Computed values

bare (0001) surface of α-Al₂O₃, surface Al atom (bonded to 3 O, and to I of the adsorbate; 0.2 Å above the adsorbate-free surface's top heavy atom) beside intact adsorbed HI, at a coverage of 0.73/nm²
functional: r2SCAN on r2SCAN+rVV10 geometries
remark: at best metastable, as a reacted form is lower
ground-state q_Bader(Al): 2.44 e
QTAIM charge of Al in the presence of the core hole, including the hole's charge: 2.78 e

clean AlN(10-10) surface, surface Al atom (bonded to 3 N, and to N of the adsorbate; 0.1 Å above the adsorbate-free surface's top heavy atom) beside intact adsorbed SiMe3(NHSiMe3), at a coverage of 0.59/nm²
functional: r2SCAN on r2SCAN+rVV10 geometries
remark: at best metastable, as a reacted form is lower
ground-state q_Bader(Al): 2.40 e
QTAIM charge of Al in the presence of the core hole, including the hole's charge: 2.64 e